Simulation summary

triclinic Ta$_{2}$ScYO$_{8}$ (P1, no. 1); PBEsol (remark: doubtful); hole effective mass m$_{h}$* harmonically averaged over directions 3.663 mₑ